Simulation summary

Zn₂HgCdSe₄ [P3m1, No. 156]; PBEsol; min. optical phonon freq. at Γ (imag. as negative) 20.41 cm⁻¹
AlGaCu₂SeS₃ [P1, No. 1]; PBEsol; min. optical phonon freq. at Γ (imag. as negative) 73.53 cm⁻¹
Pb2SiGe3 [P3m1]; r²SCAN; min. optical phonon freq. at Γ (imag. as negative) 30.04 cm⁻¹
Zn₄S₂SeTe [I4̄2m, No. 121]; r²SCAN; min. optical phonon freq. at Γ (imag. as negative) 76.02 cm⁻¹; relative permittivity εr (electronic contribution, averaged over directions) 6.328; isotropically averaged refractive index n(λ → ∞) 2.515
NiGeN₂ [P6₃/mmc, No. 194]; HSE06; min. optical phonon freq. at Γ (imag. as negative) 63.88 cm⁻¹
Re4S3Se5 [P3m1]; rVV10; min. optical phonon freq. at Γ (imag. as negative) 14.05 cm⁻¹
CeRbS₂ [R3̄m, No. 166], +2.4% [11̄00] uniaxial strain; r²SCAN; min. optical phonon freq. at Γ (imag. as negative) 68.49 cm⁻¹
Au₈SF₆ [R3̄, No. 148]; PET-MAD-S 1.6 (machine-learned potential); min. optical phonon freq. at Γ (imag. as negative) 19.23 cm⁻¹
ZnMg₅O₆ [P6̄m2, No. 187]; PBEsol; min. optical phonon freq. at Γ (imag. as negative) 117.5 cm⁻¹; direction-averaged lattice contribution to the thermal conductivity at 300 K 29.11 W/(m K); basal-plane (⊥ c) lattice thermal conductivity at T = 300 K 28.10 W/(m K); κL,c(300 K) 31.14 W/(m K); average κL at 300 K (isotopically pure) 30.30 W/(m K)
VWTiC₃ [P3m1, No. 156], ε_biax = +1% in the (101̄0) plane; HSE06; min. optical phonon freq. at Γ (imag. as negative) 98.00 cm⁻¹
FeIr3 [I4/mmm]; PBEsol; min. optical phonon freq. at Γ (imag. as negative) 135.2 cm⁻¹
scheelite-type VLuO₄, +3% shear, axes [100] and [001]; PBEsol; min. optical phonon freq. at Γ (imag. as negative) 109.3 cm⁻¹; relative permittivity εr (electronic contribution, averaged over directions) 5.343; isotropically averaged refractive index n(λ → ∞) 2.311
Nb₄GeSiN₂ [P6̄m2, No. 187]; PET-OMAD-S (machine-learned potential); min. optical phonon freq. at Γ (imag. as negative) 100.3 cm⁻¹
Ti₃S₄Te₂ [P3m1, No. 156], lattice fixed to that of Zr₃S₄Te₂; r2SCAN+D3(BJ) (remark: doubtful); min. optical phonon freq. at Γ (imag. as negative) -66.61 cm⁻¹
YSrSi₄ [I4̄m2, No. 119], lattice fixed to that of SrYAl₄; HSE06; min. optical phonon freq. at Γ (imag. as negative) 74.16 cm⁻¹
L12 AgPt₃, +2% [110] uniaxial strain; EAM (force field); min. optical phonon freq. at Γ (imag. as negative) 94.74 cm⁻¹
Li₂NaBrI₂ [I4/mmm, No. 139], at a pressure of 1 GPa; r²SCAN; min. optical phonon freq. at Γ (imag. as negative) 50.19 cm⁻¹; relative permittivity εr (electronic contribution, averaged over directions) 3.492; isotropically averaged refractive index n(λ → ∞) 1.869; optical birefringence (extraordinary minus ordinary) -0.019
InRh₂Ta₂ [I4/mmm, No. 139]; PBEsol; min. optical phonon freq. at Γ (imag. as negative) 90.45 cm⁻¹
ZrHfO [P3m1, No. 156]; HSE06; min. optical phonon freq. at Γ (imag. as negative) 114.6 cm⁻¹
SnMg₂SiN₄ [I4̄2m, No. 121], -3% [100] uniaxial strain; PBEsol; min. optical phonon freq. at Γ (imag. as negative) 195.7 cm⁻¹; relative permittivity εr (electronic contribution, averaged over directions) 5.417; isotropically averaged refractive index n(λ → ∞) 2.328
Sr4CdHgAs4 [Cm], -0.5% biaxial strain in the (001) plane; HSE06; min. optical phonon freq. at Γ (imag. as negative) 48.73 cm⁻¹
HgCdZn₂S₃Se [Amm2, No. 38]; HSE06; min. optical phonon freq. at Γ (imag. as negative) 32.19 cm⁻¹
TlGaPAs [R3m]; PET-MAD-S 1.6 (machine-learned potential); min. optical phonon freq. at Γ (imag. as negative) 28.74 cm⁻¹
GaIr₂Mg [Fm3̄m, No. 225]; PET-OMat-S (machine-learned potential); min. optical phonon freq. at Γ (imag. as negative) 133.7 cm⁻¹
CoSn2 [I4/mcm]; CHGNet 0.3.0 (machine-learned potential); min. optical phonon freq. at Γ (imag. as negative) 14.05 cm⁻¹
TaTiGe [Pmmn, No. 59]; PET-OMAD-S (machine-learned potential); min. optical phonon freq. at Γ (imag. as negative) 111.9 cm⁻¹
β-InSe, +1% [112̄0] uniaxial strain; PET-OMAD-S+D3(BJ) (machine-learned potential); min. optical phonon freq. at Γ (imag. as negative) 20.34 cm⁻¹
Al₂In₂P₃As [R3m, No. 160], (0001) biaxial strain, ε∥ = +3%, ε⊥ = 0; r²SCAN; min. optical phonon freq. at Γ (imag. as negative) 45.38 cm⁻¹
1T-HfSe₂, +1.6% [11̄00] uniaxial strain; PET-MAD-S 1.6+D3(BJ) (machine-learned potential); min. optical phonon freq. at Γ (imag. as negative) 109.4 cm⁻¹
Sn₅SSe₃Te [R3m, No. 160]; r²SCAN; min. optical phonon freq. at Γ (imag. as negative) 31.08 cm⁻¹
Cu₃Ti [P4/mmm, No. 123]; PET-OMAD-S (machine-learned potential); min. optical phonon freq. at Γ (imag. as negative) 132.6 cm⁻¹
CuNb₂CS₂ [P3m1, No. 156], at a pressure of 10 GPa; SevenNet-0 (machine-learned potential); min. optical phonon freq. at Γ (imag. as negative) 83.30 cm⁻¹